Crystal, System, Functional, Remark, Vibrational frequency in the harmonic approximation [cm⁻¹]
amorphous SiO2 slab bearing 4.1 OH per square nanometer of surface, "band of the Si-O stretch of OH bonded to Si (mixed with the bend of OH bonded to Si; motion of the slab's own bonds; the higher in wavenumber of 2 such; one mode per cell) at the reacting site after the step O-H* + Si(nPr)Cl3 → O-Si(nPr)Cl2* + HCl, cell area 1.5 nm²", r2SCAN+rVV10, "such values missed their lab check in r2SCAN+rVV10; one small patch, and a learned potential made the glass; the product may have lower forms", 960